crystal & symmetry & method & K$_{0}$ [GPa] & experiment \\
\hline
Cu$_{6}$PdCo & Fm$\bar{3}$m & r2SCAN meta-GGA & 165 & - \\
Zn$_{2}$RuLa$_{2}$Si$_{3}$ & Amm2 & r2SCAN+rVV10 & 96 & - \\
Al$_{2}$Fe$_{6}$NbSc$_{3}$ & P3m1 & r2SCAN meta-GGA & 117 & - \\
Bi$_{2}$GeTe$_{4}$ & R$\bar{3}$m & r2SCAN+rVV10 & 32 & - \\
Co3Al & P4/mmm & r2SCAN meta-GGA & 186 & - \\
GaPd$_{2}$Mn$_{3}$ & C2/m & r2SCAN meta-GGA & 121 & - \\
Fe$_{2}$TiO$_{5}$ (ferric titanate) & C2 & r2SCAN+U & 199 & - \\
TcMoBa$_{2}$O$_{6}$ & P4/mmm & r2SCAN meta-GGA & 184 & - \\
Fe$_{2}$CaN$_{3}$ & Cmc2$_{1}$ & r2SCAN meta-GGA & 134 & - \\
LiBe$_{3}$O$_{5}$B & P2$_{1}$ & r2SCAN meta-GGA & 154 & - \\
V$_{6}$Sr$_{5}$O$_{18}$ & Cmmm & r2SCAN meta-GGA & 182 & - \\
Mn$_{4}$VB$_{3}$ & I4/mcm & r2SCAN meta-GGA & 210 & - \\
kagome metal Bi$_{5}$Ti$_{3}$Cs & - & r2SCAN meta-GGA & 26 & - \\
Cu$_{4}$Pd$_{5}$Ni$_{3}$ & P4/mmm & DFT (PBEsol) & 194 & - \\
CrFeZnO$_{4}$ & Imma & r2SCAN+U & 191 & - \\
SbAs (antimony arsenide) & Pbam & r2SCAN+rVV10 & 27 & - \\
CrVO$_{4}$ (chromium vanadate) & P4$_{1}$ & r2SCAN+U & 142 & CrVO4 (CrVO4-type, Cmcm): bulk modulus = 63 GPa \\
Sm$_{2}$CuO$_{4}$ (samarium cuprate) & Cmce & r2SCAN+U & 125 & - \\
ZnHg$_{2}$Se$_{2}$I$_{2}$ & C2 & r2SCAN meta-GGA & 19 & - \\
PtRh$_{5}$Co$_{4}$ & Amm2 & r2SCAN meta-GGA & 242 & - \\
Al$_{2}$Ir$_{4}$FeB & Amm2 & r2SCAN meta-GGA & 257 & - \\
MnW$_{2}$B$_{2}$ & Cmmm & r2SCAN meta-GGA & 273 & - \\
InMnHf$_{2}$ & P4/mmm & r2SCAN meta-GGA & 131 & - \\
Cs$_{3}$C$_{2}$N$_{2}$Cl & P$\bar{3}$m1 & r2SCAN meta-GGA & 17 & - \\
Cr(BF4)2 & P42/m & r2SCAN+U+rVV10 & 18 & - \\
Sn$_{4}$InBiK$_{12}$O$_{18}$ & Cm & r2SCAN+rVV10 & 54 & - \\
WSi & P4/nmm & r2SCAN meta-GGA & 257 & - \\
double perovskite CrFeLa$_{2}$O$_{6}$ & P2$_{1}$/c & r2SCAN+U & 180 & - \\
MoSi$_{2}$N$_{4}$ & R3m & r2SCAN+rVV10 & 132 & - \\
KTeF$_{5}$ (potassium pentafluorotellurate) & Pbcm & r2SCAN+rVV10 & 18 & - \\
RuMg$_{2}$SrH$_{8}$ & P$\bar{3}$m1 & r2SCAN meta-GGA & 54 & - \\
Mn4CoIr3 & P63/mmc & r2SCAN meta-GGA & 181 & - \\